Simulation summary

U2Tl3KS6 (C2/m, No. 12)
functional: r²SCAN+rVV10
distance to the convex hull: 40 meV per atom
E_coh: 4.47 eV atom⁻¹
crystal density: 6.60 g/cm3
formation energy E_f calculated with spin–orbit coupling (SOC): -1.224 eV atom⁻¹

In3ICl2 (I4/mmm, No. 139)
functional: r²SCAN+rVV10
splitting of the top two valence bands: 1.25 eV

SnCu4Sr (F-43m, No. 216)
functional: r²SCAN + SOC
electronic band gap at the r2SCAN+SOC level: 0.18 eV

CuYbSb (P63/mmc, No. 194)
functional: DFT (r2SCAN)
⟨q_Bader⟩(Yb): 1.41 e
⟨q_Bader⟩(Cu): -0.30 e
⟨q_Bader⟩(Sb): -1.11 e

Rh7Ta3 (C2/m, No. 12)
functional: DFT (r2SCAN)
imaginary part of the interband dielectric function at 0.5 eV: 76
imaginary part of the interband dielectric function at 0.75 eV: 46
imaginary part of the interband dielectric function at 1 eV: 38
imaginary part of the interband dielectric function at 1.25 eV: 33
imaginary part of the interband dielectric function at 1.5 eV: 31
imaginary part of the interband dielectric function at 2 eV: 32

GaZnPdSc (F-43m, No. 216)
functional: DFT (r2SCAN)
ε′(633 nm): -11
optical dielectric constant (imaginary part, 633 nm): 18

PtBi12Cl12 (P1, No. 1)
functional: r²SCAN+rVV10
first-neighbor distance r(Bi–Pt): 2.73 Å
first-neighbor distance r(Bi–Cl): 2.74 Å
nearest-neighbour Bi–Bi distance: 2.91 Å

SnAlPt2Sr (P21/m, No. 11)
functional: DFT (r2SCAN)
Pt 5d PDOS per atom integrated over occupied states: 9.2
occupied Pt 5d band centre relative to E_F: -3.52 eV
Al 3p PDOS per atom integrated over occupied states: 2.2
occupied Al 3p band centre relative to E_F: -3.25 eV
Sn 5s PDOS per atom integrated over occupied states: 1.5
occupied Sn 5s band centre relative to E_F: -7.86 eV

In6AgSc5 (Immm, No. 71)
functional: DFT (r2SCAN)
elastic stiffness constant C11: 120 GPa
elastic stiffness constant C12: 55.0 GPa
elastic stiffness constant C13: 39.8 GPa
elastic stiffness constant C22: 101 GPa
elastic stiffness constant C23: 55.2 GPa
elastic stiffness constant C33: 120 GPa

PuLaRb2Se4 (P2/m, No. 10)
functional: r²SCAN+rVV10
magnetization: 0.22 T

Ir2HoSi2 (I4/mmm, No. 139)
functional: DFT (r2SCAN)
density of states at the Fermi level with spin-orbit coupling: 0.36 per eV per atom

Ca2AgHgF8 (P-1)
functional: DFT (r2SCAN)
formation energy per atom: -2.8 eV atom⁻¹

Hg19Cs5 (I4/m, No. 87)
functional: DFT (r2SCAN)
formation energy per atom: -0.3 eV atom⁻¹

In5Mg3Ba2 (Ibam, No. 72)
functional: DFT (r2SCAN)
electronic DOS at the Fermi energy: 0.37 per eV per atom

Ce4As3 (I-43d, No. 220)
functional: r²SCAN+rVV10
volume dependence of the magnetic moment, ∂ln m/∂ln V: 0.75
hydrostatic bulk modulus: 63.8 GPa

CuTlRbCl4 (P21/m, No. 11)
functional: r²SCAN+rVV10
formation energy per atom: -1.3 eV atom⁻¹

Ru2ScSi2 (I4/mmm, No. 139)
functional: DFT (r2SCAN)
remark: metallic, and in good metals electrons carry most of the heat
B/G: 2.42
longitudinal wave velocity: 6.50 km s⁻¹
v_t: 3.35 km s⁻¹
average sound velocity: 3.75 km s⁻¹
θ_D: 446 K
theoretical minimum κ_L: 1.2 W/(m K)

PuIn2PbO8 (Cmmm, No. 65)
functional: r²SCAN shifted to the HSE06 gap
computed absorption edge offset above E_g: 0.34 eV
direct absorption onset at α = 10 μm⁻¹: 3.24 eV
α at 589 nm (direct transitions only): 0.31 per μm
theoretical maximum power conversion efficiency of a 0.5 μm thick solar cell from direct absorption: 14.3 %

AlZn2Ag4 (Cmmm, No. 65)
functional: DFT (r2SCAN)
imaginary part of the interband dielectric function at 0.5 eV: 77
imaginary part of the interband dielectric function at 0.75 eV: 54
imaginary part of the interband dielectric function at 1 eV: 29
imaginary part of the interband dielectric function at 1.25 eV: 24
imaginary part of the interband dielectric function at 1.5 eV: 17
imaginary part of the interband dielectric function at 2 eV: 16

Sn2IrRhMg4 (P-6m2, No. 187)
functional: DFT (r2SCAN)
ε′(633 nm): -1.9
optical dielectric constant (imaginary part, 633 nm): 16

MoNdBa2O6 (C2/m, No. 12)
functional: r²SCAN+U shifted to the HSE06 gap
long-wavelength refractive index: 2.21
high-frequency relative permittivity: 4.87
refractive index at a wavelength of 589 nm: 2.28
optical birefringence (λ → ∞): 0.053
optical birefringence at 589 nm: 0.055
direct absorption onset at α = 1 μm⁻¹: 3.06 eV

SnAg9Mg2 (P4/mmm, No. 123)
functional: DFT (r2SCAN)
imaginary part of the interband dielectric function at 0.5 eV: 130
imaginary part of the interband dielectric function at 0.75 eV: 54
imaginary part of the interband dielectric function at 1 eV: 23
imaginary part of the interband dielectric function at 1.25 eV: 17
imaginary part of the interband dielectric function at 1.5 eV: 11
imaginary part of the interband dielectric function at 2 eV: 6.6

CrV2O4 (I41/a)
functional: r²SCAN+U
net spin moment: 1.1 Bohr magnetons per atom

SnBeNa2As2 (P3m1, No. 156)
functional: hybrid DFT (HSE06)
computed band gap E_g: 1.0 eV

CrIn3Tl3Cl8 (C2/m, No. 12)
functional: r²SCAN+U+rVV10
volume: 33 Å³/atom

Sc6BiAs2Se3 (C2/m)
functional: DFT (r2SCAN)
elastic stiffness constant C46: -8.6 GPa

YScPdAu (Amm2)
functional: DFT (r2SCAN)
imaginary part of the interband dielectric function at 0.5 eV: 81
imaginary part of the interband dielectric function at 0.75 eV: 59
imaginary part of the interband dielectric function at 1 eV: 31
imaginary part of the interband dielectric function at 1.25 eV: 25
imaginary part of the interband dielectric function at 1.5 eV: 16
imaginary part of the interband dielectric function at 2 eV: 14

MgRhCu2 (I-4m2)
functional: DFT (r2SCAN)
formation energy per atom: -0.1 eV atom⁻¹

NiMo2WB3 (Cmcm, No. 63)
functional: DFT (r2SCAN)
formation energy per atom: -0.5 eV atom⁻¹

Ba3B2N4 (P212121)
functional: DFT (r2SCAN)
G-modulus: 22.9 GPa
Young's modulus: 60.9 GPa
transverse contraction ratio: 0.33
crystal density: 4.66 g/cm3
hydrostatic bulk modulus: 59.3 GPa
universal anisotropy: 0.39

Mn3Co4Sb (I4/mmm)
functional: DFT (r2SCAN)
bulk elastic modulus: 192 GPa

Ni10LaBa (Pmmm, No. 47)
functional: DFT (r2SCAN)
mean Bader basin volume V_Bader of Ba: 21.4 Å^3
mean Bader basin volume V_Bader of La: 19.1 Å^3
mean Bader basin volume V_Bader of Ni: 13.2 Å^3